Computed values

When an antimony-on-bismuth substitution in Ba2BiNbO6 (space group C2/m, monoclinic) (1-in-4 replacement) is calculated with DFT (PBEsol) (remark: doubtful: the cell isn't fully relaxed), the substitution energy is -0.03 eV. We ran r2SCAN+D3(BJ)-ATM on a thallium-on-mercury substitution in Ag2HgSnS2Te2 (space group C2, monoclinic) (1-in-4 replacement) (remark: doubtful: it includes the strain energy of another functional's geometry) and found that its substitution energy is 0.26 eV. When a cadmium-on-aluminum substitution (site 2 of 3) in Y2MnPt3Al4 (space group C222, orthorhombic) (1-in-12 replacement) is calculated with r2SCAN+rVV10 (remark: doubtful: it includes the strain energy of another functional's geometry), the substitution energy is 1.52 eV. We ran r2SCAN+rVV10 on a manganese-on-titanium substitution in Ti2Mo3Si3 (space group C2/c, monoclinic) (1-in-8 replacement) (remark: doubtful: it includes the strain energy of another functional's geometry) and found that its substitution energy is 1.15 eV. When an arsenic-on-bismuth substitution in In2PBi (space group I-42d, tetragonal) (1-in-8 replacement) is calculated with r2SCAN meta-GGA, the substitution energy is -0.51 eV. We ran HSE06+D3(BJ) on a selenium-on-iodine substitution (1-fold site) in TeI4 (space group P-1, triclinic) (1-in-24 replacement) and found that its substitution energy is 1.79 eV. We ran HSE06 hybrid DFT on a tin-on-gallium substitution in AgCd2GaTe4 (space group I-42m, tetragonal) (1-in-4 replacement) and found that its substitution energy is 1.34 eV. We ran r2SCAN meta-GGA on a phosphorus-on-sulfur substitution in FrNa2AsS4 (space group I-42m, tetragonal) (1-in-16 replacement) and found that its substitution energy is 2.36 eV. We ran DFT (PBEsol) on an indium-on-antimony substitution in Ca2Pd6Sb3 (space group P31m, trigonal) (1-in-9 replacement) and found that its substitution energy is 0.72 eV. When In substituting for Si in LaZnSi (space group P63/mmc) (1 in 12) is calculated with r2SCAN meta-GGA, the substitution energy is 0.90 eV. We ran DFT (PBEsol) on a zinc-on-palladium substitution in VPdNi4 (space group F-43m, cubic) (1-in-4 replacement) and found that its substitution energy is 0.09 eV. We ran PBEsol+D3 on a gallium-on-cadmium substitution in Cd2ZnSe3 (space group Imm2, orthorhombic) (1-in-10 replacement) (remark: doubtful: it includes the strain energy of another functional's geometry) and found that its substitution energy is 0.71 eV. When a lead-on-tin substitution in TaSn2 (space group P3212, trigonal) (1-in-18 replacement) is calculated with BEEF-vdW (remark: doubtful: it includes the strain energy of another functional's geometry), the substitution energy is 0.90 eV. When an indium-on-germanium substitution in CaNiGe (space group P4/nmm, tetragonal) (1-in-8 replacement) is calculated with vdW-DF2, the substitution energy is 0.54 eV. We ran PET-OMat-S (machine-learned potential) on a chromium-on-cobalt substitution in Ta2Co (space group I4/mcm, tetragonal) (1-in-8 replacement) and found that its substitution energy is 1.50 eV. We ran MACE-MPA-0 (machine-learned potential) on a tin-on-aluminum substitution (next to 4 Pt) in Pt2CuAl3 (space group P-4m2, tetragonal) (1-in-12 replacement) and found that its substitution energy is 0.94 eV.